| Formula | Case | Method | Remark | O 1s binding energy shift without final-state effects, relative to the O average in the defect-free film [eV] | Initial-state O 1s core-level shift (CLS) from the same atom's binding energy in the pristine structure [eV] |
|---|---|---|---|---|---|
| InGaZnO4 in the amorphous state | O atom (bonded to 1 In, 1 Ga and 1 Zn; 3.62 Å from the defect) at an O vacancy holding one H (charge -1; as H on metal; the missing O was bonded to 1 In, 1 Ga and 1 Zn; nearest metals Ga at 1.4 Å, In at 1.7 Å, Zn at 2.2 Å, Zn at 3.3 Å and In at 3.5 Å) | r2SCAN | not checked against measurements; a learned potential made the glass; metals trap two of the electrons, and in HSE06 such forms are almost never as stable as charge +1; without the cell's charged background, about 0.2 eV higher per unit of positive charge; with the core hole its sign may differ | -0.61 | 0.05 |